| formula | symmetry | system | theory | result |
|---|---|---|---|---|
| EuTiO3 | Pm-3m | +1.5% biaxial strain in the (001) plane, other dimensions held | PBEsol | highest spin magnetic moment among all atomic sites 6.496 Bohr magnetons; E_strain 6.819 meV/atom; mean in-plane normal stress in the tension-positive convention 6.450 GPa |
| W4MnSi | P4/mcc | - | PBE | highest spin magnetic moment among all atomic sites 0.710 Bohr magnetons |